Simulation summary

Q: What does DFT (r2SCAN) give for the (10-11) surface plane of BiSc₃Te₂ (No. 194)?
A: The surface energy is 0.8 J/m2.

Q: What does derived from HSE06, and from the Bethe-Salpeter equation (on r2SCAN's bands, from G0W0's gap), with any spin-orbit correction give for Lu₄O₉Sr₃ (No. 155)?
A: The photon energy of the first bright exciton, with its try's spin-orbit shift is 4.74 eV.